DFT (r2SCAN) predicts that monoclinic Hf1 Na2 S3 in C2/m (metal: Na, start: crystal) has an onset voltage of reduction relative to sodium of 0.35 V, a Na capacity of the first reduction step of 167 mAh/g, an oxidation potential vs. Na metal of 2.42 V, a theoretical Na capacity of the first oxidation plateau of 167 mAh/g and a width of the electrochemical stability window vs. Na of 2.07 V.

DFT (r2SCAN) gives tetragonal C1 Cr1 Ti3 in P4/mmm a volumetric mass density of 4.92 g/cm^3, an E_compound − E_competing phases of 139 meV atom⁻¹, a cohesive energy (E_coh) of 5.34 eV per atom and a D(EF) of 0.63 per eV per atom.

PBEsol+DMFT at 600 K gives rhombohedral Ni1 O8 Se2 Sr1 in R-3 a magnetic-ion contribution to the states at the poorer edge of that gap of 1 %.

When Zr (P63/mmc) is measured, the density is 6.5 g/cm³ (α) and the cohesive energy is 6.25 eV per atom (hexagonal). DFT (r2SCAN) predicts that alpha-Zr in P63/mmc has a volumetric mass density of 6.45 g/cm^3, a cohesive energy (E_coh) of 5.68 eV per atom and a D(EF) of 0.764 per eV per atom.

r²SCAN+rVV10 gives triclinic S5 V2 Zr1 in P-1 a formation energy from the elements of -1.41 eV per atom.

r²SCAN+rVV10 gives trigonal Bi1 O6 Sn1 Y1 in P321 a formation energy from the elements of -2.13 eV per atom.

DFT (r2SCAN) predicts that monoclinic Co2 Hf2 N5 Nb1 in P21/m has a cell volume per atom of 10.7 Å3/atom.

Measurements on LiCl (Fm-3m) find a shear modulus of 19.3 GPa and a Young's modulus of 47.97 GPa (NaCl structure, polycrystal, 298 K, Voigt-Reuss-Hill average of single-crystal constants, from single-crystal elastic constants). r²SCAN+rVV10 predicts that rocksalt lithium chloride has a shear modulus of 26 GPa and a modulus of elasticity of 62 GPa.

PBEsol+DMFT at 600 K with a fixed double counting gives tetragonal Co4 Ge1 Sc2 Sn1 in P4/mmm (double counting: fixed, bands: pbesol, kelvin: 600) a DMFT magnetic-ion character of the band-edge states (lesser of the two edge values, 0 if there is no gap or a broad band defines it) of 0.00 %.

r²SCAN+U predicts that YNiCoO4 in Pmmn has a magnetization M of 0.00 μ_B/atom.

DFT (r2SCAN) gives the (201) surface of ScNi4S2 in P42/mnm (no spin) a vacuum work function of 4.26 eV.

r²SCAN+rVV10 predicts that trigonal P1 Rb1 S2 Sc2 in P-3m1 has a cell volume per atom of 22.2 Å3/atom.